PBEsol run on CsPbBiBr₆ (cesium lead bismuth bromide) (P312, No. 149) finished: shear modulus (Hill average) = 2.71 GPa, Young's modulus (Hill average) = 7.40 GPa, elastic constant C11 = 17.67 GPa, elastic constant C12 = 12.71 GPa, elastic constant C13 = 7.37 GPa
SevenNet-l3i5 (machine-learned potential) run on ordered Ga₀.₈Al₀.₂P₀.₄As₀.₆ (R3m, No. 160) finished: shear modulus (Hill average) = 33.72 GPa, Young's modulus (Hill average) = 86.50 GPa, elastic constant C11 = 119.0 GPa, elastic constant C12 = 45.99 GPa, elastic constant C13 = 35.40 GPa, elastic constant C33 = 124.9 GPa